Task: estimate the DFT-PBEsol result for LaCe2Sn3Bi6 [C2/m].
Answer: alloy formation enthalpy from the P4/mmm parent compounds LaSnBi2 and CeSnBi2 -0.091 meV atom⁻¹, DOS within ~0.4 eV of E_F 1.653 states/eV per atom, G_H 20.88 GPa, VRH-averaged elastic modulus E 56.32 GPa, highest zone-center phonon frequency of the computed cell 125.7 cm^-1 and VRH Poisson's ratio 0.349